LDA run on Hf1 Sr1 Te6 (#38), atomically thin sheet, 1 layer (remark: doubtful: it includes the strain energy of another functional's geometry) finished: formation enthalpy = -0.6 eV/atom
PBE run on Hg1 K1 Ni1 O4 Rb3 (#38) finished: formation enthalpy = -1.1 eV/atom
PBE+D3 run on β-Ga2O3 (C2/m) (remark: doubtful: it includes the strain energy of another functional's geometry) finished: formation enthalpy = -1.9 eV/atom [lab value: formation enthalpy = -259.9 kcal/mol (298 K)]
PBE run on Fe2 Ni8 Pd1 Pt1 (#6) finished: formation enthalpy = -0.1 eV/atom
PET-OMat-S (machine-learned potential) run on C5 Ge1 Si6 (#8) finished: formation enthalpy = 0.2 eV/atom
PET-OMAD-S (machine-learned potential) run on WMoTe4 (Pmn21) (remark: doubtful: it includes the strain energy of another functional's geometry) finished: formation enthalpy = -0.2 eV/atom
revPBE+D3(BJ) run on ordered In0.5Al0.375Ga0.125S0.25Se0.75 (#156) (remark: doubtful: it includes the strain energy of another functional's geometry) finished: formation enthalpy = -0.6 eV/atom
PBEsol run on Ca1 O6 Sn1 Sr1 Ti1 (#47) finished: formation enthalpy = -2.7 eV/atom
PBEsol run on Ge4 Si1 Sn1 (#44) finished: formation enthalpy = 0.1 eV/atom
SCAN run on ordered Hf0.6Zr0.4STe (#156) (remark: doubtful: it includes the strain energy of another functional's geometry) finished: formation enthalpy = -1.3 eV/atom
r²SCAN+D3(BJ) run on Ag1 Ga1 O1 S1 (#25) (remark: doubtful: it includes the strain energy of another functional's geometry) finished: formation enthalpy = -0.9 eV/atom
MACE-MPA-0 (machine-learned potential) run on Co2 Fe2 Ni1 Pt1 (#38) finished: formation enthalpy = -0.1 eV/atom
PBEsol run on ordered SrCaSn0.5Ge0.5 (#31) finished: formation enthalpy = -0.7 eV/atom
PET-OMAD-S (machine-learned potential) run on Al2 B1 Ga3 P6 (#8) finished: formation enthalpy = -0.4 eV/atom
WC run on Co4 Ta1 W1 (#187) (remark: doubtful: it includes the strain energy of another functional's geometry) finished: formation enthalpy = -0.1 eV/atom
LDA run on N2 Nb1 V1 (#187) (remark: doubtful: it includes the strain energy of another functional's geometry) finished: formation enthalpy = -1.7 eV/atom
PBE run on Fe5 Ni4 Pt1 (#47) finished: formation enthalpy = -0.1 eV/atom
optB88-vdW run on ordered Al0.4Sc0.6N (#71) (remark: doubtful: it includes the strain energy of another functional's geometry) finished: formation enthalpy = -1.9 eV/atom
MACE-MPA-0 (machine-learned potential) run on Ni1 Pd1 (#12) finished: formation enthalpy = 0.0 eV/atom
PBE run on ordered Hf0.25Zr0.5Ti0.25O2 (#6) (remark: doubtful: it includes the strain energy of another functional's geometry) finished: formation enthalpy = -3.3 eV/atom
PET-MAD-S 1.6 (machine-learned potential) run on Li2ClBr (P3m1) finished: formation enthalpy = -2.0 eV/atom
SCAN run on Al2 As3 Ga1 In3 Sb3 (#8) (remark: doubtful: it includes the strain energy of another functional's geometry) finished: formation enthalpy = -0.2 eV/atom
PBE run on YGaO3 (R-3c) finished: formation enthalpy = -2.6 eV/atom
PBEsol run on Al3 Cu1 Ti1 (#156) finished: formation enthalpy = -0.1 eV/atom